Calculated properties

BaEuGa4O8 (Imm2) was studied in r2SCAN, where its net magnetic moment μ equals 0.49 Bohr magnetons per atom.

Within r2SCAN, LaNiPdSb2 (P4/nmm) is found to have a volume per atom of 21.8 Å³ per atom.

AgCu7F12 (R-3) was studied in r²SCAN+U, where its Ag 4d partial density of states at the Fermi level per eV per Ag atom equals 0.017, its Cu 3d partial density of states at the Fermi level per eV per Cu atom equals 1.24 and its F 2p partial density of states at the Fermi level per eV per F atom equals 0.13.

TaNiAs2 (Pnma) was studied in r2SCAN, where its electric field gradient (EFG) V_zz at tantalum nuclei equals -7.15 ×10²¹ V/m², its electric field gradient asymmetry η at the tantalum nucleus equals 0.14, its Ta quadrupolar coupling constant C_Q (absolute value) equals 548 MHz, its highest ν_NQR(Ta) equals 117 MHz, its electric field gradient (EFG) V_zz at nickel nuclei equals -2.87 ×10²¹ V/m² and its electric field gradient asymmetry η at the nickel nucleus equals 0.31.

Within r2SCAN, BaSrZrNbO6 (F-43m) is found to have a dip position in the reflection spectrum of 670 nm and a dip reflectivity R_dip of 0.0 %.

CeTiO3Br (C2/m) was studied in r²SCAN+U, where its volume per atom equals 17.3 Å³ per atom.

Within r²SCAN+rVV10, Sn2Te3 (Pnma) is found to have an electric field gradient (EFG) V_zz at tin nuclei of -4.57 ×10²¹ V/m² and an electric field gradient asymmetry η at the tin nucleus of 0.78.

Within r²SCAN+U+rVV10, MnBr2·4H2O (P21/c) is found to have a d_NN(O–H) of 0.97 Å, a d_NN(Mn–O) of 2.16 Å and a d_NN(H–Br) of 2.29 Å.

Ce2RuZn4 (P4/nmm) was studied in r2SCAN, where its largest sphere-integrated spin magnetisation equals 1.02 Bohr magnetons.

Within r2SCAN, Zn7Al5 (C2/m) is found to have an elastic stiffness constant C46 of -10.1 GPa.

Within r2SCAN, ScCoNiIn (F-43m) is found to have a d_NN(Co–In) of 2.71 Å, a d_NN(Sc–Co) of 2.71 Å and a d_NN(Sc–Ni) of 2.71 Å.

BaCoNiAs2 (I-4m2) was studied in r2SCAN, where its electric field gradient (EFG) V_zz at barium nuclei equals -6.68 ×10²¹ V/m², its electric field gradient asymmetry η at the barium nucleus equals 0.01, its Ba quadrupolar coupling constant C_Q (absolute value) equals 38.1 MHz, its highest ν_NQR(Ba) equals 19.0 MHz, its electric field gradient (EFG) V_zz at cobalt nuclei equals -1.93 ×10²¹ V/m² and its electric field gradient asymmetry η at the cobalt nucleus equals 0.01.